Computed values

Si-N bond breaking by H2O in the water-solvated Si(CH3)(OH)2-NHSiH3 cluster model of SiCN, 3 further explicit waters, in pure water, associative path | LC-ωPBE-D3(BJ)/SMD//B3LYP-D4 (remark: this method missed its lab check; in ωB97M-V/SMD it lies below a neighboring minimum, so is no barrier from that side) | ΔG‡(TS1) vs. separated reactants (Si–O formation + H transfer, 25 °C): 96.8 kJ/mol | relative Gibbs energy of TS2 at 25 °C (Si-N cleavage and 2 H transfers, separated reactants set to zero): 92.4 kJ/mol
aqueous SiH(SiH3)2–F + H2O reaction (Si–F cleavage, cluster model of Si following a halogen etch), 3 further explicit waters, in pure water, associative path | ωB97M-V/C-PCM//B3LYP-D4 (remark: this method missed its lab check; in ωB97M-V/SMD it lies below a neighboring minimum, so is no barrier from that side) | ΔG‡(TS1) relative to separated reactants (Si–O formation + 2 H transfers, 25 °C): 72.0 kJ/mol | relative Gibbs energy of TS2 at 25 °C (Si-F cleavage and 2 H transfers, separated reactants set to zero): 76.6 kJ/mol
Si–Si bond rupture in aqueous medium with OH⁻ as the etching species (silicon represented by the cluster SiH2F–SiH3), 3 further explicit waters, etchant at 1 mol/L, associative path | r2SCAN-D4/SMD//B3LYP-D4 (remark: this method missed its lab check; no saddle was found, so a constrained structure stands in for it; in ωB97M-V/SMD it lies below a neighboring minimum, so is no barrier from that side) | ΔG‡(TS1) vs. separated reactants (Si–O formation + H transfer, 25 °C): 30.8 kJ/mol
aqueous oxidation of the Si-P bond of SiH2(OH)-PH2 (a cluster model of phosphorus-doped silicon) by H2O2, 3 further explicit waters, etchant at 1 mol/L, multistep oxidation | ωB97M-V/C-PCM//B3LYP-D4 (remark: this method missed its lab check; in ωB97M-V/SMD it lies below a neighboring minimum, so is no barrier from that side) | ΔG‡(TS1) vs. separated reactants (Si–O formation + H transfer, 25 °C): 74.9 kJ/mol
neutral hydrolysis of the SiH2-Si backbond in water on an edge of the H-capped Si10 cage model of Si(100), 3 further explicit waters, in pure water, direct path with no adduct | LC-ωPBE-D3(BJ)/SMD//B3LYP-D4 (remark: this method missed its lab check; no saddle was found, so a constrained structure stands in for it) | Gibbs energy of the first transition state relative to the separated reactants (Si-O forms, Si-Si breaks and 2 H transfers, 25 °C): 144.1 kJ/mol
splitting of the silicon–bromine bond of SiH(SiH3)2–Br (a cluster mimicking silicon etched with a halogen) by solvent water with assistance from HF, 3 further explicit waters, etchant at 1 mol/L, associative path | r2SCAN-D4/SMD//B3LYP-D4 (remark: this method missed its lab check; no saddle was found, so a constrained structure stands in for it) | Gibbs free energy of the first transition state (Si-O bond formation) relative to the separated reactants at 25 °C: 32.3 kJ/mol
cleavage of the Ge–H bond in the SiGe cluster model GeH(SiH3)F–H by HF in aqueous solution, 3 further explicit waters, etchant at 1 mol/L, associative path | PBE0-D3(BJ)/SMD//B3LYP-D4 (remark: this method missed its lab check; in ωB97M-V/SMD it lies below a neighboring minimum, so is no barrier from that side) | ΔG‡(TS1) relative to separated reactants (Ge–F formation + 2 H transfers, 25 °C): 35.6 kJ/mol
aqueous cleavage of the Si-H bond of Si(OSiH3)3-H (a cluster model of silicon's native oxide) by F⁻, 3 further explicit waters, etchant at 1 mol/L, associative path | ωB97M-V/SMD//B3LYP-D4 (remark: this method missed its lab check; in ωB97M-V/SMD it lies below a neighboring minimum, so is no barrier from that side) | Gibbs free energy of the first transition state (Si-F bond formation) relative to the separated reactants at 25 °C: 35.9 kJ/mol
reaction SiH(OSiH3)2-SiH3 + HF2⁻ (Si-Si cleavage, aqueous, Si native oxide cluster model), 3 further explicit waters, etchant at 1 mol/L, associative path | LC-ωPBE-D3(BJ)/SMD//B3LYP-D4 (remark: this method missed its lab check; no saddle was found, so a constrained structure stands in for it) | ΔG‡(TS1) vs. separated reactants (Si–F formation + H transfer, 25 °C): 55.1 kJ/mol | free energy of the second transition state (Si–Si bond breaking) with respect to the isolated reactants at 25 °C: 80.3 kJ/mol
aqueous SiH(SiH3)2–Br + H2O reaction (Si–Br cleavage, cluster model of Si following a halogen etch), 3 further explicit waters, in pure water, associative path | ωB97M-V/SMD//B3LYP-D4 (remark: this method missed its lab check; no saddle was found, so a constrained structure stands in for it) | Gibbs free energy of the first transition state (Si-O bond formation) relative to the separated reactants at 25 °C: 22.8 kJ/mol
Si-O bond breaking by H2O2(aq), without O-O scission, in SiO2 modeled as a Si(OSiH3)2(OH)-OSiH3 cluster, 3 further explicit waters, etchant at 1 mol/L, associative path | LC-ωPBE-D3(BJ)/SMD//B3LYP-D4 (remark: this method missed its lab check; in ωB97M-V/SMD it lies below a neighboring minimum, so is no barrier from that side) | ΔG‡(TS1) vs. separated reactants (Si–O formation + H transfer, 25 °C): 73.9 kJ/mol
reaction of Si(OH)3-N(SiH3)2 (SiN cluster model) with liquid water to break the Si-N bond, 3 further explicit waters, in pure water, associative path | ωB97M-V/C-PCM//B3LYP-D4 (remark: this method missed its lab check; in ωB97M-V/SMD it lies below a neighboring minimum, so is no barrier from that side) | ΔG‡(TS1) relative to separated reactants (Si–O formation + 2 H transfers, 25 °C): 101.9 kJ/mol
the aqueous cleavage of the Si-O bond of Si(OH)3-OGa(OH)2(H2O) (a cluster model of a silicate of Ga) by water (helped by H3PO4), 3 further explicit waters, etchant at 1 mol/L, associative path | ωB97M-V/SMD//B3LYP-D4 (remark: this method missed its lab check; in ωB97M-V/SMD it lies below a neighboring minimum, so is no barrier from that side; includes the metal's uptake of water; the metal may hold too few waters; forms with a further bridge, which can be much lower, were left out) | Gibbs free energy of the first transition state (Si-O bond formation) relative to the separated reactants at 25 °C: 44.0 kJ/mol
aqueous Si-Ge scission with F⁻ as the etching species (SiF3-GeH3 cluster for SiGe), 3 further explicit waters, etchant at 1 mol/L, associative path | r2SCAN-D4/SMD//B3LYP-D4 (remark: this method missed its lab check; no saddle was found, so a constrained structure stands in for it; in ωB97M-V/SMD it lies below a neighboring minimum, so is no barrier from that side) | Gibbs free energy of the first transition state (Si-F bond formation) relative to the separated reactants at 25 °C: 28.5 kJ/mol
the aqueous cleavage of the Ge-O bond of Ge(OH)3-OGe(OH)3 (a cluster model of GeO2) by water, 3 further explicit waters, in pure water, associative path | ωB97M-V/C-PCM//B3LYP-D4 (remark: this method missed its lab check; in ωB97M-V/SMD it lies below a neighboring minimum, so is no barrier from that side) | Gibbs free energy of the first transition state (Ge-O bond formation) relative to the separated reactants at 25 °C: 29.9 kJ/mol | Gibbs free energy change from the isolated reactants to the second transition state (hydrogen transfer) at 25 °C: 42.1 kJ/mol | ΔG(separated reactants → H-transfer TS3) at 25 °C: 43.5 kJ/mol
the aqueous cleavage of the Si-H bond of SiHF2-H by F⁻, 3 further explicit waters, etchant at 1 mol/L, associative path | PBE0-D3(BJ)/SMD//B3LYP-D4 (remark: this method missed its lab check; no saddle was found, so a constrained structure stands in for it) | Gibbs free energy of the first transition state (Si-F bond formation) relative to the separated reactants at 25 °C: 30.5 kJ/mol